AlP (110)/cubic ZnS (110) interface
functional: r²SCAN+rVV10 with HSE06 band edges
band offset VBM(film) − VBM(substrate): 0.725 eV
band offset CBM(film) − CBM(substrate): -0.414 eV

F-43m ZnS(100) on I-42d SiO2(100), fit 3
functional: r²SCAN+rVV10 with HSE06 band edges
band offset VBM(film) − VBM(substrate): 2.42 eV
band offset CBM(film) − CBM(substrate): -2.00 eV
experiment: the interface of SiO2 with ZnS: valence band offset = 2.8 eV (ZnS's edge is the higher, (111) face)

BaS (100)/Y6WO12 (01-12) interface, lattice match 2
functional: r²SCAN+rVV10 with HSE06 band edges
band offset VBM(film) − VBM(substrate): 1.42 eV
band offset CBM(film) − CBM(substrate): 0.0654 eV

Pm-3m Ca3BiN(110) on P63mc CdS(11-20)
functional: r²SCAN+rVV10 with HSE06 band edges
band offset VBM(film) − VBM(substrate): 2.66 eV
band offset CBM(film) − CBM(substrate): 1.17 eV

CaPtO3 (011)/MgSe2 (100) interface
functional: r²SCAN+rVV10 with HSE06 band edges
band offset VBM(film) − VBM(substrate): -0.734 eV
band offset CBM(film) − CBM(substrate): -0.291 eV

Ge2Sb2Te5 (0001)/MgAs4 (100) interface
functional: r²SCAN+rVV10 with HSE06 band edges
band offset VBM(film) − VBM(substrate): 0.258 eV
band offset CBM(film) − CBM(substrate): -0.812 eV

MgS (100)/CaMg2As2 (0001) interface
functional: r²SCAN+rVV10 with HSE06 band edges
band offset VBM(film) − VBM(substrate): -1.89 eV
band offset CBM(film) − CBM(substrate): 0.100 eV

AgI (110)/SiC2N4 (110) interface
functional: r²SCAN+rVV10 with HSE06 band edges
band offset VBM(film) − VBM(substrate): 1.14 eV
band offset CBM(film) − CBM(substrate): -2.15 eV

AlInP2 (100) [zincblende (110)]/tetragonal BaTiO3 (110) interface
functional: r²SCAN+rVV10 with HSE06 band edges
band offset VBM(film) − VBM(substrate): 3.22 eV
band offset CBM(film) − CBM(substrate): 2.13 eV

LaInO3 (100)/ScF3 (110) interface
functional: r²SCAN+rVV10 with HSE06 band edges
band offset VBM(film) − VBM(substrate): 3.29 eV
band offset CBM(film) − CBM(substrate): -1.15 eV

Pnma GdScO3(001) on Pm-3m SrTiO3(110), fit 2
functional: r²SCAN+rVV10 with HSE06 band edges
remark: 4f levels left out
band offset VBM(film) − VBM(substrate): 0.203 eV
band offset CBM(film) − CBM(substrate): 3.15 eV

GaSb (111)A/Bi2Se3 (0001) interface
functional: r²SCAN+rVV10 with HSE06 band edges
band offset VBM(film) − VBM(substrate): 1.11 eV
band offset CBM(film) − CBM(substrate): 1.50 eV

P63mc ZnO(10-10) on P3221 SiO2(10-10)
functional: r²SCAN+rVV10 with HSE06 band edges
band offset VBM(film) − VBM(substrate): 1.45 eV
band offset CBM(film) − CBM(substrate): -3.89 eV

CaO2H2 (0001)/MgO2H2 (0001) interface
functional: r²SCAN+rVV10 with HSE06 band edges
band offset VBM(film) − VBM(substrate): -0.129 eV
band offset CBM(film) − CBM(substrate): -0.529 eV

LaOCl (001)/GaAs (110) interface, lattice match 2
functional: r²SCAN+rVV10 with HSE06 band edges
band offset VBM(film) − VBM(substrate): -2.79 eV
band offset CBM(film) − CBM(substrate): 1.50 eV

BaSe (100)/MgO (100) interface
functional: r²SCAN+rVV10 with HSE06 band edges
band offset VBM(film) − VBM(substrate): 1.60 eV
band offset CBM(film) − CBM(substrate): -2.43 eV